DFT results

PBEsol gives RbN3 (space group I4/mcm) (on the lattice of KN3) a wavenumber of the lowest-lying optical phonon at the Brillouin zone centre (negative if imaginary) of 66.12 cm^-1, a relative permittivity εr (electronic contribution, averaged over directions) of 2.808, an isotropically averaged refractive index n(λ → ∞) of 1.676 and a refractive index difference ne − no of -0.231.
SevenNet-l3i5 (machine-learned potential) predicts that La3Zn2Al (space group P4/mmm) has a wavenumber of the lowest-lying optical phonon at the Brillouin zone centre (negative if imaginary) of 55.35 cm^-1.
PBEsol predicts that SrNiAuCd (space group R3m) (+1.5% biaxial strain in the (11-20) plane) has a wavenumber of the lowest-lying optical phonon at the Brillouin zone centre (negative if imaginary) of 68.32 cm^-1.
r2SCAN gives ilmenite-type NaMnCl3 (+3% biaxial strain in the (11-20) plane) a wavenumber of the lowest-lying optical phonon at the Brillouin zone centre (negative if imaginary) of 84.96 cm^-1.
PBEsol gives AuCuGa2O4 (space group P-6m2) (at 4 GPa) a wavenumber of the lowest-lying optical phonon at the Brillouin zone centre (negative if imaginary) of 47.28 cm^-1.
PBEsol predicts that Be3Mg5S6Se2 (space group P3m1) has a wavenumber of the lowest-lying optical phonon at the Brillouin zone centre (negative if imaginary) of 24.35 cm^-1.
HISS predicts that RhAs (space group P63/mmc) (on the lattice of RhSb) has a wavenumber of the lowest-lying optical phonon at the Brillouin zone centre (negative if imaginary) of -66.29 cm^-1.
HSE06 predicts that SrAl2S4 (space group I422) (+1.6% biaxial strain in the (110) plane) has a wavenumber of the lowest-lying optical phonon at the Brillouin zone centre (negative if imaginary) of 59.59 cm^-1.
PBEsol gives Ba2Pd3 (space group Immm) (on the lattice of Sr2Pd3) a wavenumber of the lowest-lying optical phonon at the Brillouin zone centre (negative if imaginary) of 69.09 cm^-1.
MACE-MPA-0+D3(BJ) (machine-learned potential) gives kesterite Cu2ZnGeS4 (+1.5% biaxial strain in the (110) plane) a wavenumber of the lowest-lying optical phonon at the Brillouin zone centre (negative if imaginary) of 77.55 cm^-1.
PET-MAD-S 1.6 (machine-learned potential) gives ScCu3In2O6 (space group P-3m1) a wavenumber of the lowest-lying optical phonon at the Brillouin zone centre (negative if imaginary) of 31.06 cm^-1, a mean phonon thermal conductivity κph at a temperature of 300 K of 13.70 W m⁻¹ K⁻¹, a basal-plane (⊥ c) lattice thermal conductivity at T = 300 K of 12.62 W m⁻¹ K⁻¹, a κph ∥ c at 300 K of 15.86 W m⁻¹ K⁻¹ and an average κL at 300 K (isotopically pure) of 13.95 W m⁻¹ K⁻¹.
PET-MAD-S 1.6 (machine-learned potential) gives AuAgIn3Sn (space group Pmm2) (at 3 GPa) a wavenumber of the lowest-lying optical phonon at the Brillouin zone centre (negative if imaginary) of 41.15 cm^-1.